Formula, Space group, Case, Theory, Remark, Result
Cs2RbTaS2Se2, P2, -, HSE06, -, density 4.051 g/cm^3; mean nearest-neighbor separation 2.749 Å; unit cell dimension a 8.475 Å; b 8.730 Å; unit-cell edge length c 8.561 Å; interaxial angle β in the conventional cell 102.5 °
Ti4GeN2, Cmcm, uniaxial strain ε = +1.5% along [100], r²SCAN, -, unit cell dimension a 3.237 Å; b 10.15 Å; unit-cell edge length c 10.59 Å; density 5.576 g/cm^3; mean nearest-neighbor separation 2.150 Å; shortest Ti–X distance (X in the first shell) 2.060 Å
C10H12N2O8S2, P-1, at 1.5 gigapascals, r2SCANh, -, computed bandgap 4.81 eV
CsTaCl6, R-3, -, r²SCAN, -, mean atomic volume 32.5 Å3/atom
Pb3CdTe4, R-3m, +1.2% biaxial strain in the (0001) plane, PET-MAD-S 1.6 (machine-learned potential), -, mean atomic volume 33.6 Å3/atom
SrLuFe2O5, P4/mmm, -, HSE06, -, electronic DOS in a window of about ±0.2 eV centered on the Fermi energy 0.017 states/eV per atom; highest spin moment of any atom 3.912 μ_B
CoAl2SO8, Cmmm, -, MS1, -, highest spin moment of any atom 0.734 μ_B
YTiH6, Fm-3m, -, revTPSS, -, net spin moment 0.12 μB per atom
CrNi12Sn3, P4/mmm, -, r²SCAN, -, net spin moment 0.10 μB per atom
CaAl2Bi2, P63/mmc, -, r²SCAN, -, compression modulus 43 GPa
LaRuAl, C2/m, -, PBEsol+DMFT, -, largest paramagnetic-state d-shell local moment at long times 0.078 μ_B; largest instantaneous d-shell magnetic moment 1.451 μ_B; quasiparticle mass enhancement factor m*/mb 1.074
Hf3Co2Ag3, P-62m, -, PBEsol, -, electronic DOS in a window of about ±0.2 eV centered on the Fermi energy 0.663 states/eV per atom
ZrCu4Cd, F-43m, keeping the ZrCu4Zn lattice, SCAN, -, electronic DOS in a window of about ±0.2 eV centered on the Fermi energy 0.173 states/eV per atom
ZnRhTe, F-43m, -, r²SCAN, "doubtful: the k-mesh, or the interpolation on it, may be too coarse", electronic DOS in a window of about ±0.2 eV centered on the Fermi energy 0.452 states/eV per atom
vanadium digermanide (VGe2), I4/mmm, -, PBEsol, -, enthalpy of formation -0.24 eV/atom
Pt2RuAl4, R3m, -, optB88-vdW, doubtful: it includes the strain energy of another functional's geometry, enthalpy of formation -0.39 eV/atom
MgNi8, I4/mmm, -, r²SCAN, -, density 8.245 g/cm^3; mean nearest-neighbor separation 2.436 Å; unit cell dimension a 7.515 Å; unit-cell edge length c 3.522 Å; average distance from the Ni site to its 12 nearest neighbors 2.496 Å
Li2CdGeSe2Te2, Fmm2, -, PET-OMAD-S (machine-learned potential), -, mean atomic volume 27.0 Å3/atom
CdCr2SnO6, R3, -, PBEsol, -, mean atomic volume 10.9 Å3/atom
Ga2SiSe, Aem2, -, r²SCAN, -, direction-averaged hole mass mh (harmonic mean) 0.301 m_e; total energy with respect to the I-42d-ordered phase 24.19 meV atom⁻¹
FeCu2, Fmmm, -, PBEsol+DMFT, not the ground state, largest paramagnetic-state d-shell local moment at long times 2.041 μ_B; largest instantaneous d-shell magnetic moment 2.450 μ_B
LuCuHgAs2, P3m1, -, PET-MAD-S 1.6 (machine-learned potential), -, softest optical mode frequency at q = 0 (negative if unstable) 34.80 1/cm
Ru2Nb2C3, C2/m, -, PBEsol, -, electronic DOS in a window of about ±0.2 eV centered on the Fermi energy 0.365 states/eV per atom
Co2BC3, Fmmm, -, HSE12s, doubtful: it relaxed to a cell whose proportions differ from the given one's by over 8%, net spin moment 0.58 μB per atom